First-principles data

Calculations on the N_O–Sc_Hf pair in monoclinic HfO2 (#14) with hybrid DFT (HSE06) (remark: N_O–Sc_Hf(+4) has rearranged away from the named sites) yield a binding energy of the complex (N_O⁺⁴ + Sc_Hf⁰ -> (N_O-Sc_Hf)⁺⁴, energy cost of separating the pair) of 1.85 eV.

Calculations on the Bi1 Co1 O6 Se1(10-10) surface (#163) (terminated by Co (out of CoSe), with half a layer of O, half a layer of O, Se (out of CoSe) and Bi2O4 beneath, from the bulk band edges) with r2SCAN+U yield a conduction band minimum below the vacuum level of 4.5 eV.